Crystal  Space group  System  Theory  Remark  Result
Cl-covered Si(001)-2×1  -  reaction GeH4(g) + Cl* → GeH3* + HCl(g) (exchange with a surface group; the two bonds swap partners) at a surface Si atom, 2.36 nm² cell  r2SCAN+rVV10  not checked against measurements  activation barrier (from the adsorbed state) 1.84 eV; transition-state energy (relative to the separated reactants) 1.71 eV; reverse barrier (from the adsorbed products) 1.11 eV
clean (0001) surface of ruthenium  -  W atom (in Cl3W; bonded to 3 Cl, and to 4 Ru of the surface) of the adsorbed product of the step WCl4* → WCl3* + Cl* (earlier: WCl5 dissociates at its bond to Cl), adsorbate coverage of 0.99 per nm²  r2SCAN on r2SCAN+rVV10 geometries  the product may have lower forms  Bader charge of W (ground state) 1.35 e; Bader charge of W (with the core hole, counting its charge) 0.91 e; adsorbate's gain of Bader electrons with the core hole (which overstates the charge transfer) 1.30
amorphous ternary oxide containing indium and zinc in a mole ratio of 1 to 1  -  O atom (bonded to 1 In and 3 Zn; 3.96 Å from the defect) at an O vacancy holding one H (charge -1; as H on metal; the missing O was bonded to 2 In and 1 Zn; nearest metals In at 1.9 Å, Zn at 2.1 Å, In at 2.2 Å, In at 3.2 Å and Zn at 3.6 Å)  HSE06 on r2SCAN geometries  such values missed their lab check; a learned potential made the glass; the structure isn't a minimum in HSE06; it may ionize in a larger cell; metals trap two of the electrons, and in HSE06 such forms are almost never as stable as charge +1  quadrupole coupling C_Q of ¹⁷O -1.88 MHz
clean β-Si3N4(0001) slab  -  band of the torsion of CH3 bonded to C (mixed with the torsion of CH3 bonded to N; one mode per cell) at the reacting site after the step Hf(NEtMe)4 → Hf(NEtMe)3* + NEtMe*, cell area 1.5 nm²  DFT (PBEsol)  not checked against measurements; the product may have lower forms; less sure, as it couples to atoms that were held  infrared intensity (per cell, field normal to the surface) 1.7 km/mol
ZnInGaO4  R3m  vanadium (V, which isn't a vacancy) on In's site  DD-RSH-CAM  this method missed its lab check on levels  emission width at 300 K (hole capture at charge 0) 0.71 eV
rutile cell of 8 TiO2 formula units with 2 Ti replaced with Sc and 1 O atom removed  -  lowest-energy configuration found, (110) film epitaxially strained to SnO2, space group Cm, axes of the ideal rutile cell with a ≤ b  PBEsol on r2SCAN+rVV10 geometries  this method missed its lab check; for one orientation of the dopants  optical permittivity along a 5.77; optical permittivity along b 5.79; optical permittivity along c 6.46
RuCp2 adsorbed on bare Cu2O(111)  -  molecularly adsorbed at 0.81 per nm²  HSE06-D3//r2SCAN+rVV10  not checked against measurements  adsorption energy (negative if bound) -1.29 eV
Ge–Ge bond scission in GeH2(GeH3)-GeH3 (Ge cluster model) by aqueous OH⁻ in the presence of N(CH3)4⁺  -  3 additional explicit water molecules, 1 M preassociated etchant, direct pathway without adduct formation  LC-ωPBE-D3(BJ)/SMD//B3LYP-D4  this method missed its lab check; the change with temperature is unreliable; ωB97M-V's barriers for Ge and SiGe are far above those from measured etch rates  log10 of the Eyring rate per bond in s⁻¹ (80 °C, 1 mol/L of preassociated etchant) -4.5
alpha-quartz SiO2  P3221  vacancy of Si, charge 0, atom: O with 2 Si at 1.59 Å, 2.5 Å from the defect  HSE06 ΔSCF on r2SCAN geometries  such values missed their lab check  core-level O 1s binding-energy shift (relative to the perfect crystal) -0.25 eV
monoclinic zirconia  -  missing Zr atom, spin magnetic moments of 1 and 0 μB in charge states -1 and -2, respectively, metastable in charge state -1  HISS  one charge is never the lowest (negative U); such barriers missed their lab check, and real ones can be far lower  classical capture barrier from the configuration-coordinate curves (electron capture at charge -1) 0.86 eV; Marcus capture barrier (electron capture at charge -1) 0.48 eV
monovacancy on the (111) surface of bcc molybdenum  -  ideal truncation of the bulk crystal  RPBE  not checked against measurements; this ideal face wouldn't be stable in equilibrium  formation energy (against the bulk) 0.59 eV
reaction AlBr3(a) → AlBr2(a) + Br(a) on Al-terminated γ-TiAl(110)  -  -  harmonic transition-state theory on rev-vdW-DF2  this method missed its lab check on barriers  log10 of the forward rate constant in s⁻¹ (200 °C) 11.7; log10 of the forward rate constant in s⁻¹ (300 °C) 11.9; log10 of the forward rate constant in s⁻¹ (400 °C) 12.0; log10 of the backward rate constant in s⁻¹ (300 °C, per site at unit coverages) 11.8; log10 of the reaction probability per collision from the gas (300 °C) 0.0